The reaction AsH3(g) → AsH2* + H* (dissociative adsorption; AsH2 goes to the Ga atom and H to the As atom) at two bonded surface atoms (bare Ga and bare As) on adsorbate-free GaAs(110) at an in-plane lattice strain of +1.5% (A = 1.39 nm² per surface cell) was studied in transition-state theory on HSE06-D3(BJ)//r²SCAN+rVV10 (remark: r2SCAN+rVV10 missed its lab check on barriers), where its lg(r/s⁻¹) per free surface site, gas → TS, 1 Torr, 400 °C equals -0.3, its lg(r/s⁻¹) per free surface site, gas → TS, 1 Torr, 550 °C equals 0.3, its lg(r/s⁻¹) per free surface site, gas → TS, 1 Torr, 700 °C equals 0.7, its lg(k/s⁻¹), adsorbed state → TS, at 400 °C equals 3.9, its lg(k/s⁻¹), adsorbed state → TS, at 550 °C equals 5.5 and its lg(k/s⁻¹), adsorbed state → TS, at 700 °C equals 6.5. The ligand transfer F* + AlCl2(CH3) → Cl* + AlFCl(CH3), which hands Cl to a top Hf atom (originally bonded to 5 F and 3 O) on fluorinated m-HfO$_2$($\bar{1}$11) with 18.3 F/nm² (surface area of 1.31 nm² per cell) was studied in transition-state theory on HSE06-D3(BJ)//r²SCAN+rVV10 (remark: r2SCAN+rVV10 missed its lab check on barriers; a higher saddle may lie on the way; a lower path may exist; other bonds change too; the barrier may be largely the molecule's release from another site; the products lie above the transition state; the starting site has a lower form; the surface is metastable, as it has a lower form), where its log10 of the pseudo-first-order rate constant in s⁻¹ per free site, from the gas at 1 Torr and 350 °C equals -1.6, its log10 of the rate coefficient in s⁻¹ for crossing the activation barrier from the adsorbed state, 150 °C equals -6.5, its log10 of the rate coefficient in s⁻¹ for crossing the activation barrier from the adsorbed state, 250 °C equals -2.9 and its log10 of the rate coefficient in s⁻¹ for crossing the activation barrier from the adsorbed state, 350 °C equals -0.4. Within transition-state theory on HSE06-D3(BJ)//r²SCAN+rVV10 with a ωB97M-V cluster correction, the reaction C2H2(g) → C2H2* (addition to dangling bonds; one C atom bonds to each site) at the two atoms of one dimer (bare Ge and bare Ge) on 2×1-reconstructed Ge(001), otherwise Cl-terminated (A = 2.56 nm² per surface cell) (remark: r2SCAN+rVV10 missed its lab check on barriers) is found to have a lg(r/s⁻¹) per free surface site, gas → TS, 1 Torr, 400 °C of 4.7, a lg(r/s⁻¹) per free surface site, gas → TS, 1 Torr, 500 °C of 4.4, a lg(k/s⁻¹), adsorbed state → TS, at 300 °C of 7.5, a lg(k/s⁻¹), adsorbed state → TS, at 400 °C of 8.2 and a lg(k/s⁻¹), adsorbed state → TS, at 500 °C of 8.7. The reaction Ga(CH3)3(g) + H* → Ga(CH3)2* + CH4(g) (exchange with a surface group; the molecule's C atom bonds to the surface group's H atom, and the rest of the molecule stays on the surface) at a surface In atom on InN(0001) surface with hydrogen adatoms (θ(H) = 3/4, in-plane cell area 1.30 nm²) was studied in transition-state theory on r²SCAN+rVV10 (remark: not checked against measurements; the barrier may be largely the molecule's release from another site), where its lg(r/s⁻¹) per free surface site, gas → TS, 1 Torr, 400 °C equals -2.1, its lg(r/s⁻¹) per free surface site, gas → TS, 1 Torr, 550 °C equals -1.7, its lg(r/s⁻¹) per free surface site, gas → TS, 1 Torr, 700 °C equals -1.5, its lg(k/s⁻¹), adsorbed state → TS, at 400 °C equals 2.9, its lg(k/s⁻¹), adsorbed state → TS, at 550 °C equals 4.5 and its lg(k/s⁻¹), adsorbed state → TS, at 700 °C equals 5.7. Within transition-state theory on rev-vdW-DF2//r²SCAN+rVV10, the reaction N-H* + AlHMe2 → N-AlMe2* + H2 (first ligand exchange) on (0001) surface of β-Si$_3$N$_4$ covered with NH$_2$ (6.0 nm⁻²) and NH (6.0 nm⁻²) (in-plane supercell area of 1.50 nm²) (remark: r2SCAN+rVV10 missed its lab check on barriers) is found to have a log_10 r for barrier crossing from the gas phase (r in s⁻¹ per unoccupied site, p = 1 Torr, T = 300 °C) of 2.8, a log_10 r for barrier crossing from the gas phase (r in s⁻¹ per unoccupied site, p = 1 Torr, T = 400 °C) of 2.3, a log10(k$_f$/s⁻¹) at 100 °C starting from the adsorbed pre-reaction complex of -0.8, a log10(k$_f$/s⁻¹) at 200 °C starting from the adsorbed pre-reaction complex of 2.1, a log10(k$_f$/s⁻¹) at 300 °C starting from the adsorbed pre-reaction complex of 4.0 and a log10(k$_f$/s⁻¹) at 400 °C starting from the adsorbed pre-reaction complex of 5.3. Within transition-state theory on HSE06-D3(BJ)//r²SCAN+rVV10, the etch step SF4(g) → F (on 3 Mo) + SF3 (near the surface, with no covalent bond to it) (SF4 breaking its S-F bond) on monolayer MoS2, with one top S in 16 missing (1.40 nm² cell) (remark: not checked against measurements; the path was followed in a higher electronic state) is found to have a common logarithm of the rate in s⁻¹ per empty site for crossing the barrier from the gas at 1 Torr and 25 °C of -5.9, a common logarithm of the rate in s⁻¹ per empty site for crossing the barrier from the gas at 1 Torr and 250 °C of -2.5, a common logarithm of the rate in s⁻¹ per empty site for crossing the barrier from the gas at 1 Torr and 600 °C of -0.5, a log₁₀[k(25 °C)/s⁻¹] for reaction from the adsorbed complex of -0.8, a log₁₀[k(250 °C)/s⁻¹] for reaction from the adsorbed complex of 4.9 and a log₁₀[k(600 °C)/s⁻¹] for reaction from the adsorbed complex of 7.9. Within transition-state theory on RPBE//r²SCAN+rVV10, the reaction O-SnCl3* + H2O → O-SnCl2(OH)* + HCl (co-reactant's ligand exchange; following O-H* + SnCl4 → O-SnCl3* + HCl; the grafted Sn is bonded to one O and one OH of the surface) on hydroxylated rutile SnO$_2$(110) with 4.7 on-top OH and 4.7 bridging OH per square nanometre (A = 1.29 nm² per surface cell) (remark: r2SCAN+rVV10 missed its lab check on barriers; sensitive to the slab's thickness) is found to have a lg(r/s⁻¹) per free surface site, gas → TS, 1 Torr, 100 °C of -7.9, a lg(r/s⁻¹) per free surface site, gas → TS, 1 Torr, 200 °C of -5.9, a lg(r/s⁻¹) per free surface site, gas → TS, 1 Torr, 300 °C of -4.6 and a lg(r/s⁻¹) per free surface site, gas → TS, 1 Torr, 400 °C of -3.6. Within transition-state theory on HSE06-D3(BJ)//r²SCAN+rVV10, the reaction O-Sn(tBu)(NMe2)2* + H2O → O-Sn(tBu)(NMe2)(OH)* + HNMe2 (co-reactant's ligand exchange; following O-H* + Sn(tBu)(NMe2)3 → O-Sn(tBu)(NMe2)2* + HNMe2; the grafted Sn is bonded to one O of the surface) on α-cristobalite SiO2(101) with 4.9 single silanols per nm² (1.63 nm² cell) (remark: r2SCAN+rVV10 missed its lab check on barriers; the products lie above the transition state) is found to have a log_10 r for barrier crossing from the gas phase (r in s⁻¹ per unoccupied site, p = 1 Torr, T = 200 °C) of 4.8, a log_10 r for barrier crossing from the gas phase (r in s⁻¹ per unoccupied site, p = 1 Torr, T = 300 °C) of 4.3, a log_10 r for barrier crossing from the gas phase (r in s⁻¹ per unoccupied site, p = 1 Torr, T = 400 °C) of 3.9, a log10(k$_f$/s⁻¹) at 100 °C starting from the adsorbed pre-reaction complex of 7.2, a log10(k$_f$/s⁻¹) at 200 °C starting from the adsorbed pre-reaction complex of 8.2 and a log10(k$_f$/s⁻¹) at 300 °C starting from the adsorbed pre-reaction complex of 8.8. Within transition-state theory on RPBE//r²SCAN+rVV10, the reaction O-H* + SiH2Cl2 → O-SiH2Cl* + HCl (first ligand exchange) on chlorinated α-Al$_2$O$_3$(0001) bearing 5.1 nm⁻² terminal Cl and 5.1 nm⁻² bridging OH (in-plane supercell area of 1.37 nm²) (remark: r2SCAN+rVV10 missed its lab check on barriers) is found to have a log_10 r for barrier crossing from the gas phase (r in s⁻¹ per unoccupied site, p = 1 Torr, T = 100 °C) of -44.5, a log_10 r for barrier crossing from the gas phase (r in s⁻¹ per unoccupied site, p = 1 Torr, T = 200 °C) of -35.1, a log_10 r for barrier crossing from the gas phase (r in s⁻¹ per unoccupied site, p = 1 Torr, T = 300 °C) of -28.9 and a log_10 r for barrier crossing from the gas phase (r in s⁻¹ per unoccupied site, p = 1 Torr, T = 400 °C) of -24.6. The etch step FNO(g) → F (held as an anion, near the surface but with no covalent bond to it) + NO (near the surface, with no covalent bond to it), with none of the surface's bonds parted, where the NO is held as a cation (the first reaction of FNO near the Si-Si back bond of (*Si)2(*SiCl)SiCl) on dimerized Si(100)-(2×1) with one terminal Si-Cl bond per dimer atom (simulation cell of 1.18 nm²) was studied in transition-state theory on HSE06-D3(BJ)//r²SCAN+rVV10 with a CCSD(T) cluster correction (remark: r2SCAN+rVV10 missed its lab check on barriers; a lower path may exist; another bond may react more easily; the saddle may be that of another motion), where its common logarithm of the rate in s⁻¹ per empty site for crossing the barrier from the gas at 1 Torr and 25 °C equals 1.0, its common logarithm of the rate in s⁻¹ per empty site for crossing the barrier from the gas at 1 Torr and 250 °C equals 1.3 and its common logarithm of the rate in s⁻¹ per empty site for crossing the barrier from the gas at 1 Torr and 600 °C equals 1.7. Within transition-state theory on r²SCAN+rVV10, the etch step CH2F2(g) → CH2F (on 1 La and 1 O) + F (on 3 La), with the surface's La-O formed (CH2F2 breaking its C-F bond) on hexagonal La$_2$O$_3$, clean (0001) surface (simulation cell of 1.20 nm²) (remark: not checked against measurements; a lower path may exist) is found to have a common logarithm of the rate in s⁻¹ per empty site for crossing the barrier from the gas at 1 Torr and 25 °C of -25.9, a common logarithm of the rate in s⁻¹ per empty site for crossing the barrier from the gas at 1 Torr and 250 °C of -13.8, a common logarithm of the rate in s⁻¹ per empty site for crossing the barrier from the gas at 1 Torr and 600 °C of -7.2, a log₁₀[k(25 °C)/s⁻¹] for reaction from the adsorbed complex of -21.4, a log₁₀[k(250 °C)/s⁻¹] for reaction from the adsorbed complex of -6.7 and a log₁₀[k(600 °C)/s⁻¹] for reaction from the adsorbed complex of 1.2. The etch step O3(g) → O (on 1 Se) + O2 (near the surface, with no covalent bond to it) (O3 breaking its O-O bond) on WSe$_2$ monolayer (surface area of 1.51 nm² per cell) was studied in transition-state theory on RPBE//r²SCAN+rVV10 (remark: not checked against measurements; a spin crossing wasn't calculated), where its log10 of the pseudo-first-order rate constant in s⁻¹ per free site, from the gas at 1 Torr and 25 °C equals -10.6, its log10 of the pseudo-first-order rate constant in s⁻¹ per free site, from the gas at 1 Torr and 250 °C equals -4.7 and its log10 of the pseudo-first-order rate constant in s⁻¹ per free site, from the gas at 1 Torr and 600 °C equals -1.4. Within transition-state theory on r²SCAN+rVV10, the reaction H(g) + CH3* → CH4(g) (abstraction by a radical) at a surface C atom on diamond(001)-2x1, H-covered except at the site (neighbouring C site occupied by H, cell area 1.01 nm²) (remark: this method missed its lab check on barriers) is found to have a lg(r/s⁻¹) per free surface site, gas → TS, 1 Torr, 700 °C of -0.4, a lg(r/s⁻¹) per free surface site, gas → TS, 1 Torr, 900 °C of 0.7 and a lg(r/s⁻¹) per free surface site, gas → TS, 1 Torr, 1100 °C of 1.4. Within transition-state theory on RPBE//r²SCAN+rVV10, the ligand transfer F* + HCOOH → HCOO* + HF, which hands HCOO to a top Hf atom (originally bonded to 6 F) on (100) surface of HfF$_4$ (surface area of 1.52 nm² per cell) (remark: r2SCAN+rVV10 missed its lab check on barriers; the products lie above the transition state) is found to have a log10 of the pseudo-first-order rate constant in s⁻¹ per free site, from the gas at 1 Torr and 350 °C of -5.1, a log10 of the rate coefficient in s⁻¹ for crossing the activation barrier from the adsorbed state, 150 °C of -2.1, a log10 of the rate coefficient in s⁻¹ for crossing the activation barrier from the adsorbed state, 250 °C of 0.7 and a log10 of the rate coefficient in s⁻¹ for crossing the activation barrier from the adsorbed state, 350 °C of 2.6. The reaction H2 → H* + H* (dissociative adsorption) on bare Al(111) (1.10 nm² cell) was studied in transition-state theory on rev-vdW-DF2//r²SCAN+rVV10 (remark: r2SCAN+rVV10 missed its lab check on barriers), where its lg(r/s⁻¹) per free surface site, gas → TS, 1 Torr, 100 °C equals -8.4, its lg(r/s⁻¹) per free surface site, gas → TS, 1 Torr, 200 °C equals -5.8, its lg(r/s⁻¹) per free surface site, gas → TS, 1 Torr, 300 °C equals -4.0 and its lg(r/s⁻¹) per free surface site, gas → TS, 1 Torr, 400 °C equals -2.7. Within transition-state theory on r²SCAN+rVV10, the etch step CF4(g) → CF3 (on 1 Mg and 1 O) + F (on 1 Mg), with the surface's Mg-O parted (CF4 breaking its C-F bond) on adsorbate-free MgO(100) (simulation cell of 1.41 nm²) (remark: not checked against measurements; a lower path may exist) is found to have a common logarithm of the rate in s⁻¹ per empty site for crossing the barrier from the gas at 1 Torr and 25 °C of -31.1, a common logarithm of the rate in s⁻¹ per empty site for crossing the barrier from the gas at 1 Torr and 250 °C of -17.0, a common logarithm of the rate in s⁻¹ per empty site for crossing the barrier from the gas at 1 Torr and 600 °C of -9.3, a log₁₀[k(25 °C)/s⁻¹] for reaction from the adsorbed complex of -24.8, a log₁₀[k(250 °C)/s⁻¹] for reaction from the adsorbed complex of -9.1 and a log₁₀[k(600 °C)/s⁻¹] for reaction from the adsorbed complex of -0.7. The ligand transfer F* + SOCl2 → Cl* + SOFCl, which hands Cl to the added Zr atom (originally bonded to 6 F) on β-ZrF$_4$(100) with one ZrF$_4$ adunit (surface area of 1.54 nm² per cell) was studied in transition-state theory on ωB97M-V//r²SCAN+rVV10 (remark: r2SCAN+rVV10 missed its lab check on barriers; a higher saddle may lie on the way; the barrier may be largely the molecule's release from another site), where its log10 of the pseudo-first-order rate constant in s⁻¹ per free site, from the gas at 1 Torr and 150 °C equals -3.7, its log10 of the pseudo-first-order rate constant in s⁻¹ per free site, from the gas at 1 Torr and 250 °C equals -2.9, its log10 of the pseudo-first-order rate constant in s⁻¹ per free site, from the gas at 1 Torr and 350 °C equals -2.3, its log10 of the rate coefficient in s⁻¹ for crossing the activation barrier from the adsorbed state, 150 °C equals -3.2, its log10 of the rate coefficient in s⁻¹ for crossing the activation barrier from the adsorbed state, 250 °C equals -0.1 and its log10 of the rate coefficient in s⁻¹ for crossing the activation barrier from the adsorbed state, 350 °C equals 2.0. The etch step CH2F2(g) → CH2F (on 1 O) + F (on 2 In) (CH2F2 breaking its C-F bond) on pristine bixbyite In$_2$O$_3$(111) (simulation cell of 1.78 nm²) was studied in transition-state theory on r²SCAN+rVV10 (remark: not checked against measurements), where its common logarithm of the rate in s⁻¹ per empty site for crossing the barrier from the gas at 1 Torr and 250 °C equals -7.6, its common logarithm of the rate in s⁻¹ per empty site for crossing the barrier from the gas at 1 Torr and 600 °C equals -3.4, its log₁₀[k(25 °C)/s⁻¹] for reaction from the adsorbed complex equals -15.8, its log₁₀[k(250 °C)/s⁻¹] for reaction from the adsorbed complex equals -3.5 and its log₁₀[k(600 °C)/s⁻¹] for reaction from the adsorbed complex equals 3.1. The reaction B2H6 → H* + B2H5* (dissociative adsorption) on clean (100) surface of TiN (A = 1.16 nm² per surface cell) was studied in transition-state theory on RPBE//r²SCAN+rVV10 (remark: r2SCAN+rVV10 missed its lab check on barriers; a lower path may exist), where its lg(r/s⁻¹) per free surface site, gas → TS, 1 Torr, 100 °C equals -21.2, its lg(r/s⁻¹) per free surface site, gas → TS, 1 Torr, 200 °C equals -16.3, its lg(r/s⁻¹) per free surface site, gas → TS, 1 Torr, 300 °C equals -13.1 and its lg(r/s⁻¹) per free surface site, gas → TS, 1 Torr, 400 °C equals -10.7. The reaction Ge2H6(g) → Ge2H5* + H* (dissociative adsorption; Ge2H5 goes to the Sn atom and H to the Ge atom) at neighbouring atoms of two dimers in one row (bare Ge and bare Sn) on clean Ge(001) 2×1 (A = 2.56 nm² per surface cell) was studied in transition-state theory on RPBE//r²SCAN+rVV10 (remark: r2SCAN+rVV10 missed its lab check on barriers), where its lg(r/s⁻¹) per free surface site, gas → TS, 1 Torr, 300 °C equals -5.4, its lg(r/s⁻¹) per free surface site, gas → TS, 1 Torr, 400 °C equals -4.4 and its lg(r/s⁻¹) per free surface site, gas → TS, 1 Torr, 500 °C equals -3.6. The etch step NF3(g) → F (on 2 Zr) + NF2 (near the surface, with no covalent bond to it) (NF3 breaking its N-F bond) on bare monoclinic ZrO2(001) (1.07 nm² cell) was studied in transition-state theory on r²SCAN+rVV10 (remark: not checked against measurements; the surface is metastable, as it has a lower form), where its log10 of the pseudo-first-order rate constant in s⁻¹ per free site, from the gas at 1 Torr and 250 °C equals 4.8, its log10 of the pseudo-first-order rate constant in s⁻¹ per free site, from the gas at 1 Torr and 600 °C equals 3.9, its log10 of the rate coefficient in s⁻¹ for crossing the activation barrier from the adsorbed state, 25 °C equals 10.4, its log10 of the rate coefficient in s⁻¹ for crossing the activation barrier from the adsorbed state, 250 °C equals 11.4 and its log10 of the rate coefficient in s⁻¹ for crossing the activation barrier from the adsorbed state, 600 °C equals 12.0. The ligand transfer F* + AlCl(CH3)2 → CH3* + AlFCl(CH3), which hands CH3 to a top La atom (originally bonded to 9 F; already with 1 CH3 in place of as many F) on LaF3(0001) (1.33 nm² cell) was studied in transition-state theory on rev-vdW-DF2//r²SCAN+rVV10 (remark: r2SCAN+rVV10 missed its lab check on barriers; a higher saddle may lie on the way; a lower path may exist; the products lie above the transition state), where its log10 of the pseudo-first-order rate constant in s⁻¹ per free site, from the gas at 1 Torr and 350 °C equals -5.7, its log10 of the rate coefficient in s⁻¹ for crossing the activation barrier from the adsorbed state, 150 °C equals -11.9, its log10 of the rate coefficient in s⁻¹ for crossing the activation barrier from the adsorbed state, 250 °C equals -7.2 and its log10 of the rate coefficient in s⁻¹ for crossing the activation barrier from the adsorbed state, 350 °C equals -4.0. The reaction Zn(C2H5)2(g) + NH2* → NH(ZnC2H5)* + C2H6(g) (exchange with a surface group; the two bonds swap partners) at a surface Al atom on otherwise clean AlN(10-10) (a neighbouring N bears H, 1.23 nm² cell) was studied in transition-state theory on rev-vdW-DF2//r²SCAN+rVV10 (remark: not checked against measurements; a barrierless path may exist; a higher saddle may lie on the way; a lower path may exist; the products lie above the transition state; the saddle covers only a later part of the step), where its log_10 r for barrier crossing from the gas phase (r in s⁻¹ per unoccupied site, p = 1 Torr, T = 1350 °C) equals 4.2, its log_10 r for barrier crossing from the gas phase (r in s⁻¹ per unoccupied site, p = 1 Torr, T = 1600 °C) equals 3.6, its log10 of the rate constant of crossing the barrier in s⁻¹ from the start of the path at 1100 °C equals 9.6, its log10 of the rate constant of crossing the barrier in s⁻¹ from the start of the path at 1350 °C equals 10.1 and its log10 of the rate constant of crossing the barrier in s⁻¹ from the start of the path at 1600 °C equals 10.5.